Computed values

O vacancy–NH complex near the amorphous SiO2/amorphous InGaZnO4 interface (model 2), 0.5 angstroms inside the InGaZnO4 (amorphous) from interface 1
functional: HISS
remark: one site in one model; the passivant doesn't stay bonded at the defect; includes a wider rearrangement of the stack; an unsure charge correction; the same calculation in HSE06 missed its lab check
transition level above valence band of amorphous InGaZnO4 (+6/+5): 1.54 eV
transition level above valence band of amorphous InGaZnO4 (+5/0): 1.71 eV